DFT results

At the hybrid DFT (HSE06) level, MgTi10WO24 in No. 71 shows a calculated energy gap of 3.27 eV.
According to optB86b-vdW, (SF3)(BF4) in No. 196 has a crystal density of 1.64 g/cm3 and an energy relative to competing phases of 56 meV per atom.